Task: estimate the r2SCAN meta-GGA result for Si segregated to the (21-31) twin boundary in hexagonal close-packed Ru (solute in place of Ru, solute density per area 3.21 nm⁻²) (remark: the solute changed the boundary's structure).
Answer: nearest-neighbour Si–Ru spacing (minimum) 2.30 Å, Bader charge of the Si solute 0.68 e and increase in normal expansion over the pure, solute-free grain boundary -0.08 Å